{"compound": "rocksalt TiN", "space_group": "Fm-3m", "system": "-1.5% biaxial strain in the (001) plane", "method": "PET-OMAD-S (machine-learned potential)", "energy relative to the unstrained cell [meV/atom]": 9.076, "mean in-plane stress, positive in tension [GPa]": -10.75}
{"compound": "MnFeCo2", "space_group": "Imm2", "system": "-2.4% biaxial strain in the (001) plane", "method": "PET-OMat-S (machine-learned potential)", "energy relative to the unstrained cell [meV/atom]": 15.07, "mean in-plane stress, positive in tension [GPa]": -9.162}
{"compound": "WSe2", "system": "two-dimensional (2D) nanosheet, +4% biaxial strain in its plane", "method": "Stillinger-Weber (force field)", "energy relative to the unstrained cell [meV/atom]": 44.78, "mean in-plane stress, positive in tension [N/m]": 5.306}
{"compound": "24R-SiC", "space_group": "R3m", "system": "+1.2% uniaxial strain along [1-100]", "method": "Tersoff (force field)", "energy relative to the unstrained cell [meV/atom]": 2.074, "uniaxial stress, positive in tension [GPa]": 5.337}